DFT results

- 4H hexagonal metallic silver (10-11), 6.6 Å thick layer: PBEsol surface energy 1.10 J/m2 [lab value: Ag (Fm-3m): mean surface energy = 1.14 J/m²]
- ordered In0.5Ga0.5BAs2 in P1, no. 1: SevenNet-0 (machine-learned potential) (remark: without LO-TO splitting) highest zone-center phonon 604 cm-1
- SrMg2Cu2Sn2 in R-3m, In substituting for Mg, 1 in 8: LDA density of states within about 0.4 eV of the Fermi level 0.264 states/eV per atom
- AgCaSb (010) in Pnma, no. 62, 9.1 Å thick layer: r²SCAN electron affinity 3.14 eV
- Co8Fe2MnNi (010) in Cmm2, no. 35, 15.7 Å thick layer: HSE12 magnetic moment 2.19 μB/atom
- Cu2HfSe3 in P-1, no. 2, Cl_Se defect (next to 3 Cu and 3 Hf), 1/12 substitution: r²SCAN substitution energy 0.87 eV
- AlO3Sr in Pm-3m, no. 221: PBEsol Poisson's ratio (Hill average) 0.296, longitudinal speed of sound in a polycrystal 7.297 km/s, transverse speed of sound in a polycrystal 3.928 km/s, elastic Debye temperature 589.4 K
- Al2Ni5Pt in I4/mmm, no. 139: r²SCAN density of states within about 0.4 eV of the Fermi level 0.579 states/eV per atom, spin polarisation near the Fermi level -51.60 %, shear modulus (Hill average) 102.9 GPa, Young's modulus (Hill average) 264.9 GPa, largest spin moment on one atom 0.444 μB, energy of mixing from Ni3Al and Pt3Al in the Pm-3m structure -16.82 meV/atom
- La4Y4Sc in I4/mmm, (101) surface, 9.1 Å film: PBEsol+SOC work function 3.05 eV
- stannite Cu2HgSiTe4 in I-42m, Re substituting for Hg, 1 in 5: MVS (remark: doubtful: the moment doesn't fit the electron count, so bands are partly filled on this k-mesh) net spin moment of the cell 0.748 μB, largest spin moment on one atom 0.322 μB
- MnNbSe4V in P1, no. 1, Cl_Se defect (next to 1 Mn, 1 Nb and 2 V), 1/16 substitution: PBEsol substitution energy -0.10 eV
- Au4Li3 in Immm, no. 71: r²SCAN density of states within about 0.4 eV of the Fermi level 0.235 states/eV per atom, shear modulus (Hill average) 27.58 GPa, Young's modulus (Hill average) 73.77 GPa, Poisson's ratio (Hill average) 0.337, longitudinal speed of sound in a polycrystal 3.016 km/s, transverse speed of sound in a polycrystal 1.495 km/s
- Ga2Al3N4P in R3m, C substituting for N (site 3 of 4), 1 in 12: PET-OMAD-S (machine-learned potential) substitution energy 2.34 eV
- Pr3Tl in Pm-3m, no. 221, V_Tl^{×} defect, cell size N_atoms = 32: HISS density of states within about 0.4 eV of the Fermi level 0.690 states/eV per atom, spin polarisation near the Fermi level 17.46 %, largest spin moment on one atom 2.439 μB
- ordered Cd0.25Hg0.75Te (11-20) in R3m, no. 160, 6.9 Å thick layer: HSE06 electron affinity 3.84 eV
- AgLiMn2Se6Ti in P312, no. 149: MACE-MPA-0 (machine-learned potential) formation energy -0.68 eV/atom
- Ba3Mg2In7 in C2/m, neutral In vacancy (7-fold site), 36-atom cell, from the pure elements: r²SCAN+SOC (remark: doubtful: it includes the strain energy of another functional's geometry) formation energy 1.10 eV
- CuGaSr2 (11-20) in R3m, no. 160, 4.3 Å thick layer: HISS work function 2.77 eV
- AlCoMn2 in F-43m, no. 216, Ru_Co defect, 1/8 substitution: PBEsol (remark: doubtful) substitution energy 0.33 eV
- Ac2Br2Si in P-3m1, no. 164, sheet, 3-layer slab: r²SCAN+D3(BJ)-ATM electron affinity 4.07 eV
- TiVInC in P-3m1: PBEsol density of states within about 0.4 eV of the Fermi level 0.520 states/eV per atom
- AuCa2Pd (110) in Fm-3m, no. 225, 5.0 Å thick layer: BEEF-vdW (remark: doubtful: it includes the strain energy of another functional's geometry) surface energy 0.64 J/m2
- AgScTe2 (101) in P-42_1m, no. 113, 15.1 Å thick layer: PET-OMat-S (machine-learned potential) surface energy 0.35 J/m2
- C15 Co2Ti, Pt_Co defect, 1/16 substitution: r²SCAN+rVV10 density of states within about 0.4 eV of the Fermi level 1.316 states/eV per atom
- AlGaMgSe2Te2 in C2, no. 5: LDA volume 27.3 Å³/atom
- AsGeNiZr in P4/nmm, no. 129: PBEsol+DMFT largest lasting moment of a d shell in the paramagnet 0.136 μB, largest instantaneous moment of a d shell 0.979 μB
- AtBrMg in C2/m, no. 12, Na_Mg defect, 1/12 substitution: r²SCAN+D3(BJ) lattice constant a 15.00 Å, lattice constant b 4.025 Å, lattice constant c 7.069 Å, mean distance from the doped site to its 6 nearest neighbours 3.010 Å, change in volume per atom 0.767 %
- kesterite copper zinc tin sulphide, Ni_Sn defect, 1/5 substitution: r²SCAN calculated gap between filled and empty levels 0.000 eV
- Pt16Sn2W9 in C2, no. 5, two widely spaced dopants: PET-OMAD-S (machine-learned potential) interaction energy of the pair (negative for attraction) 0.120 eV
- In2LaPd4Sr9 in C2/m, no. 12, two widely spaced dopants: r²SCAN (remark: doubtful) interaction energy of the pair (negative for attraction) 0.071 eV
- Ti3Pd2PtIn3 in P-62m: LDA (remark: doubtful) volume 16.6 Å³/atom
- ordered YZn4In0.5Ga0.5 in Immm, no. 71: PET-OMAD-S (machine-learned potential) volume 17.2 Å³/atom